Computed values

compound & symmetry & case & expt. & method & result \\
\hline
La2AuZnSi2 & P-6m2 & neutral Si vacancy (next to 3 Zn), 24-atom cell & - & r2SCAN meta-GGA & density of electronic states g(E) within roughly 0.4 eV on either side of the Fermi level 0.685 states/eV per atom \\
Sc2Pt3IrGe4 & C222 & Al substituting for Ge (site 1 of 3), 1 in 12 & - & GGA-PBEsol & density of electronic states g(E) within roughly 0.4 eV on either side of the Fermi level 0.469 states/eV per atom \\
(10-11)-oriented AlB2-type chromium diboride surface & - & 7.7 Å thick film & - & r2SCAN meta-GGA & net spin moment 0.22 μB per atom \\
Ti2HfMg3N6 & No. 12 & C at the N position (C_N) (site 2 of 2), sublattice concentration 1/18 & - & r2SCAN meta-GGA & cell parameter a 5.332 angstrom; cell length b 9.232 angstrom; cell parameter along the c axis 5.344 angstrom; average distance from the dopant site to its 6 nearest neighbors 2.184 angstrom; relative change in volume per atom 0.748 % \\
Ta2Co2AlSb & I-42d & (110) surface, 8.2 Å film & - & r2SCAN+rVV10 & electron work function 4.40 eV \\
Ca2RhPt3Si4 & C222 & - & - & HISS & density of electronic states g(E) within roughly 0.4 eV on either side of the Fermi level 0.263 states/eV per atom \\
geikielite (MgTiO3) & R-3 & Cu substituting for Ti, 25% Cu & undoped MgTiO3 (R-3): band gap 3.7 eV (298 K) & GGA-PBEsol & calculated widest band gap in the vicinity of the Fermi level 2.236 eV; calculated gap between the highest occupied and lowest unoccupied levels 0.000 eV \\
BeHg3Te4 & Amm2 & Ag substituting for Hg (site 2 of 2), 1 in 12 & - & SG4 & calculated gap between the highest occupied and lowest unoccupied levels 0.000 eV \\
Ir7Ti4Ge6 & No. 229 & neutral Ge antisite on the Ti site (Ge_Ti), 34-atom supercell, referenced to the pure elements & - & GGA-PBEsol & E_form 2.71 eV \\
Ni11CoFe2Mn2 & No. 47 & Cr at the Fe position (Cr_Fe), sublattice concentration 1/4 & - & GGA-PBEsol & cell parameter a 3.487 angstrom; cell length b 6.972 angstrom; cell parameter along the c axis 7.033 angstrom; average distance from the dopant site to its 12 nearest neighbors 2.453 angstrom; relative change in volume per atom -0.263 % \\
BaLi2CsBr5 & No. 123 & La at the Ba position (La_Ba), sublattice concentration 1/4 & - & HSE06 hybrid DFT & calculated widest band gap in the vicinity of the Fermi level 4.383 eV; calculated gap between the highest occupied and lowest unoccupied levels 0.606 eV; total spin magnetic moment of the cell 1 μ_B; highest spin magnetic moment among all atomic sites 0.492 μ_B \\
YSi3 & No. 139 & Lu at the Y position (Lu_Y) (17-fold site), sublattice concentration 1/8 & - & r2SCAN meta-GGA & substitution energy 0.32 eV \\
AuLa2LiO2Te2 & No. 115 & neutral La antisite on the Au site (La_Au), 32-atom supercell, referenced to the pure elements & - & MACE-MPA-0 (machine-learned potential) & E_form -1.61 eV \\
Al4Pt2WTi & No. 25 & neutral missing Al atom (v_Al) (site 2 of 4), 32 atoms/cell & - & r2SCAN meta-GGA & avg. 1NN radial relaxation around the defect (+ outward, − inward) -0.036 angstrom; largest displacement of a host atom 0.103 angstrom \\
Ga4AuZn3Mg2Sr2 & No. 8 & - & - & r2SCAN meta-GGA & density of electronic states g(E) within roughly 0.4 eV on either side of the Fermi level 0.361 states/eV per atom; alloy formation enthalpy from the P-3m1 parent compounds SrMgZn2Ga2 and SrMgAu2Ga2 1.789 meV atom⁻¹ \\
ordered La4PtSeTe0.5S1.5 & No. 12 & - & - & PET-MAD-S 1.6 (machine-learned potential) & volume per atom 28.0 Å³ per atom \\